InP (F-43m), ordered alloy with Si on 1 of 8 In sites, neutral In7SiP8 cell of symmetry F-43m, in shear on (111) along [11-2], other stresses relaxed by r2SCAN => length of the most stretched In–P bond at 17.5% shear strain 2.618 Å, length of the most stretched In–P bond at 21% shear strain 2.633 Å, length of the most stretched In–P bond at 24.5% shear strain 2.653 Å, length of the most stretched In–P bond at 28% shear strain 2.676 Å, length of the most stretched In–P bond at 31.5% shear strain 2.705 Å, length of the most stretched In–P bond at 35% shear strain 2.741 Å